H-passivated Si(100)-2×1 surface made up of H–Si–Si–H dimers, band of the rock of CH3 bonded to C (mixed with the N-C stretch of CH3 bonded to N; the lower in wavenumber of 2 such; one mode per cell) at the reacting site after the step Si-H* + Hf(NEtMe)4 → Si-NEtMe* + HfH(NEtMe)3, 1.2 nm² cell by PBEsol (remark: not checked against measurements; the product may have lower forms) => surface-normal component of the infrared intensity per cell 24 km/mol
a-SiO2 terminated by OH at an areal density of 4.1 nm⁻², band of the bend of CH bonded to two C and Hf (mixed with the C-C stretch of CH bonded to two C and Hf; the highest in wavenumber of 5 such; 2 modes per cell) at the reacting site before the step O-H* + O-Hf(C5H5)(NMe2)2* → (O)2Hf(C5H5)(NMe2)* + HNMe2 (earlier: HfCp(NMe2)3 binds at O-H and loses NMe2 as HNMe2), 1.5 nm² cell by PBEsol (remark: not checked against measurements; one small patch, and a learned potential made the glass) => surface-normal component of the infrared intensity per cell 0.8 km/mol
β-Si3N4(0001) with no adsorbed species, band of the rock of CH3 bonded to C (mixed with the rock of CH3 bonded to N; rock of CH2 bonded to C and N; the highest in wavenumber of 4 such; 2 modes per cell) at the reacting site after the step Hf(NEtMe)4 → Hf(NEtMe)3* + NEtMe*, 1.5 nm² cell by r2SCAN+rVV10 (remark: not checked against measurements; the product may have lower forms) => surface-normal component of the infrared intensity per cell 6.3 km/mol
hydroxylated α-Al2O3(0001) with a bridging OH density of 15.3 nm⁻², band of the Mo-O stretch of O bonded to Mo (one mode per cell) at the reacting site after the step O-H* + MoOCl4 → O-MoOCl3* + HCl, 1.4 nm² cell by PBEsol (remark: not checked against measurements; the product may have lower forms; rough, from few k-points) => total in-plane IR intensity per cell (both components added) 120 km/mol